Calculated properties

gallium-I, +0.5% uniaxial strain parallel to [100] by PBEsol -> electronic density of states near the Fermi level (within about 0.2 eV) 0.223 states/eV per atom, average electron speed at the Fermi level 7.890 10⁵ m/s, polarization-averaged intraband plasma energy 6.318 eV, product of resistivity and electron mean free path, averaged over directions 15.08 10⁻¹⁶ Ω m²
VZrTiN3 (I4mm), at the lattice parameters of HfZrTiN3 by RPBE -> electronic density of states near the Fermi level (within about 0.2 eV) 0.619 states/eV per atom, spin polarization near the Fermi level 34.96 %, largest atomic spin magnetic moment 1.516 μ_B
HfVCSi (P4/mmm), at the lattice parameters of HfZrCSi by PBE -> electronic density of states near the Fermi level (within about 0.2 eV) 0.774 states/eV per atom, average electron speed at the Fermi level 2.388 10⁵ m/s, spin polarization near the Fermi level 62.63 %, largest atomic spin magnetic moment 0.966 μ_B
LiMgPdSn (F-43m) by PBEsol -> electronic density of states near the Fermi level (within about 0.2 eV) 0.267 states/eV per atom, average electron speed at the Fermi level 9.805 10⁵ m/s, polycrystalline shear modulus in the Voigt-Reuss-Hill approximation 41.68 GPa, isotropic Young's modulus in the Voigt–Reuss–Hill (VRH) scheme 107.2 GPa, stiffness matrix element C11 109.0 GPa, stiffness matrix element C12 70.91 GPa
ordered Hf0.5Ti0.5N (P-6m2) by PBEsol -> electronic density of states near the Fermi level (within about 0.2 eV) 0.270 states/eV per atom, polycrystalline shear modulus in the Voigt-Reuss-Hill approximation 158.1 GPa, isotropic Young's modulus in the Voigt–Reuss–Hill (VRH) scheme 399.1 GPa, stiffness matrix element C11 540.6 GPa, stiffness matrix element C12 155.9 GPa, stiffness matrix element C13 128.9 GPa
A15 trivanadium silicide (Pm-3n) by LDA -> electronic density of states near the Fermi level (within about 0.2 eV) 1.470 states/eV per atom
hcp lanthanum (P63/mmc) by PBE -> electronic density of states near the Fermi level (within about 0.2 eV) 1.943 states/eV per atom
silver by r²SCAN -> electronic density of states near the Fermi level (within about 0.2 eV) 0.257 states/eV per atom, average electron speed at the Fermi level 14.71 10⁵ m/s, polarization-averaged intraband plasma energy 9.340 eV, product of resistivity and electron mean free path, averaged over directions 8.512 10⁻¹⁶ Ω m²; vs experiment: plasma energy 9.12 eV (Drude model)
Li2CuP (P63/mmc) by LDA -> electronic density of states near the Fermi level (within about 0.2 eV) 0.090 states/eV per atom
δ′-niobium nitride, -1.2% (0001) biaxial strain by PBE -> electronic density of states near the Fermi level (within about 0.2 eV) 0.183 states/eV per atom, average electron speed at the Fermi level 4.792 10⁵ m/s
Pb (Fm-3m), at 1 GPa by PBE -> electronic density of states near the Fermi level (within about 0.2 eV) 0.510 states/eV per atom, average electron speed at the Fermi level 13.87 10⁵ m/s
CsCl-type ScRu by LDA -> electronic density of states near the Fermi level (within about 0.2 eV) 0.906 states/eV per atom, average electron speed at the Fermi level 5.310 10⁵ m/s